First-principles data

Ni5Al (Cmmm) was studied in PBEsol, where its calculated band gap E_g equals 0.00 eV. Within PBEsol+DMFT, PdAlTe4 (#12) ((001) biaxial strain, ε = -1.6%) is found to have a calculated band gap E_g of 0.00 eV. Within HSE12s, In4AuSb5 (#44) is found to have a calculated band gap E_g of 0.00 eV. Cs2Au2HfSe3S (P1) (on the lattice of Cs2Ag2HfSe3S) was studied in HSE06, where its calculated band gap E_g equals 1.83 eV. Within r2SCAN, Pt3Au2 (#166) (+1.5% shear deformation between [11-20] and [0001]) is found to have a calculated band gap E_g of 0.00 eV. Within sX-LDA, B3P2Sb (#156) (biaxially strained by +1.5% in the (0001) plane, cell otherwise fixed) is found to have a calculated band gap E_g of 0.64 eV. ordered ZnS0.25Se0.75 (#121) (uniaxially strained by +2% along [001], zero transverse strain) was studied in HSE06, where its calculated band gap E_g equals 2.50 eV. BaZn2P2 (#164) (at the lattice parameters of SrZn2P2) was studied in HSE06@PBE, where its calculated band gap E_g equals 1.08 eV.